DFT results

phonons at Γ and the response to a field (r²SCAN+rVV10) predicts that Zn2GeTe4 (I-42m) has a static dielectric constant εs (AMSET input) of 11.7 and an effective polar phonon energy of 21 meV.
phonons at Γ and the response to a field (r²SCAN+rVV10) predicts that ZrI2 (R3m) has a static dielectric constant εs (AMSET input) of 11.4 and an effective polar phonon energy of 28 meV.
phonons at Γ and the response to a field (r²SCAN) predicts that trigonal AgScSe2 (P-3m1, #164) has a static dielectric constant εs (AMSET input) of 23.4 and an effective polar phonon energy of 25 meV.
phonons at Γ and the response to a field (r²SCAN) gives orthorhombic Ga2AlN3 (Cmc2_1, #36) (temperature: 600, bands: hse06, carriers: holes, doping: 19) a static dielectric constant εs (AMSET input) of 9.3 and an effective polar phonon energy of 96 meV.
phonons at Γ and the response to a field (r²SCAN+rVV10) gives rhombohedral NaBiTe2 (R-3m, #166) a static dielectric constant εs (AMSET input) of 42.0 and an effective polar phonon energy of 18 meV.
phonons at Γ and the response to a field (r²SCAN) gives Ag2GaBO4 (I-4) a static dielectric constant εs (AMSET input) of 11.1 and an effective polar phonon energy of 48 meV.
phonons at Γ and the response to a field (r²SCAN) gives orthorhombic BaCaSn (Pnma, #62) a static dielectric constant εs (AMSET input) of 26.0 and an effective polar phonon energy of 15 meV.
phonons at Γ and the response to a field (r²SCAN+rVV10) predicts that orthorhombic PbHfS3 (Pnma, #62) (temperature: 300, carriers: electrons, doping: 19) has a static dielectric constant εs (AMSET input) of 25.0 and an effective polar phonon energy of 26 meV.
phonons at Γ and the response to a field (r²SCAN+rVV10) predicts that monoclinic AgCd2GaSe2S2 (Cm, #8) (temperature: 600, carriers: electrons, doping: 19) has a static dielectric constant εs (AMSET input) of 10.8 and an effective polar phonon energy of 25 meV.
phonons at Γ and the response to a field (r²SCAN) predicts that scheelite SrWO4 has a static dielectric constant εs (AMSET input) of 8.7 and an effective polar phonon energy of 44 meV.
phonons at Γ and the response to a field (r²SCAN) predicts that monoclinic Mg2CdSe3 (Cc, #9) has a static dielectric constant εs (AMSET input) of 7.6 and an effective polar phonon energy of 32 meV.
phonons at Γ and the response to a field (r²SCAN) predicts that monoclinic CuCdGaS3 (Cm, #8) has a static dielectric constant εs (AMSET input) of 10.3 and an effective polar phonon energy of 34 meV.